First-principles data

compound & space group & system & theory & remark & workfunction [eV] \\
\hline
L12 MnPt$_3$ & - & (3 1 1) facet, 5.8-Å-thick slab & HSE06 & - & 4.82 \\
CsCo$_2$S$_2$ & No. 139 & (1 0 0) facet, 7.4-Å-thick slab & PBEsol & - & 3.31 \\
Hf$_2$ZnSi & No. 11 & (0 1 0) facet, 9.2-Å-thick slab & BEEF-vdW & - & 4.17 \\
HfSeTe & No. 8 & 2D form, 2-layer stack & vdW-DF-cx & doubtful & 4.95 \\
LiRuO3 & Pnma & (001) surface, 10.0 Å film & r2SCAN & - & 5.80 \\
Ir$_8$Co & No. 139 & (1 0 0) facet, 4.0-Å-thick slab & HISS & doubtful & 4.39 \\
MnPdTe$_2$ & No. 160 & 2D form, 2-layer stack & r²SCAN+rVV10 & doubtful & 5.04 \\
Zr$_2$MnRh & No. 123 & (1 1 0) facet, 4.5-Å-thick slab & HISS & doubtful: a missing or small moment may come from starting with too little spin, or none & 3.53 \\
Nb2MoTe6 & C2/m & sheet, 1 layer & r²SCAN+D3(BJ) & - & 4.91 \\
Cu$_8$Al$_3$ & No. 12 & (1 0 0) facet, 11.9-Å-thick slab & r2SCAN & - & 4.42 \\
La$_3$CSb & No. 194 & (10$\bar{1}$0) facet, 6.0-Å-thick slab & HSE06 & - & 2.89 \\
Pd$_2$Te & No. 139 & (0 0 1) facet, 8.2-Å-thick slab & PBEsol & - & 4.41 \\
Co2CuAl3 & P4/mmm & (110) surface, 8.0 Å film & SOGGA & - & 4.80 \\
La$_5$CS$_4$ & - & slab model of the (110) surface, ~13 Å slab cut parallel to the {210} planes of the cubic parent structure & r2SCAN & - & 2.26 \\
Au2Pd3Sn2 & C2/m & (001) surface, 13.0 Å film & HSE06 & - & 4.55 \\
WReS$_4$ & No. 59 & 2D form, 1 ML & HSEsol & - & 4.48 \\